First-principles data

Mn on Ga's site next to S on N's site in wurtzite GaN in P63mc (charge 0, spin 5/2, about Cs symmetry, nucleus: Mn with 3 N at 2.02 to 2.03 Å and 1 S at 2.33 Å, part of the defect and with the most spin) was studied in r2SCAN on HSE06 geometries (remark: transition-metal guests' couplings missed their lab check; the orbital term is left out, and may be large), where its isotropic part of the manganese-55 hyperfine interaction equals -31.8 MHz and its dipolar part T of the ⁵⁵Mn hyperfine interaction (A∥ = a_iso + 2T) equals -3.45 MHz.

Within transition-state theory on r2SCAN+rVV10, the reaction Si-O + HF → Si-F + H-O of one molecule with one Si-O bond in La2Si2O7 in the amorphous state (one representative 1.61 Å bond forming angles of 94°, 96° and 145° at O, with 4 O ligands on the attacked Si and 1 Si and 3 La on the leaving O) (remark: not checked against measurements; a learned potential made the glass; other bonds change too; may be several orders of magnitude too high; the search is unsure in glasses with a metal; includes the molecule's move from another atom, where it may react more easily; rough, as the saddle's unstable mode wasn't resolved; the attacked bond doesn't fully break; no tunnelling or back reaction) is found to have a log10(k/s⁻¹) at 25 °C, with the molecule already next to the bond of -8.3.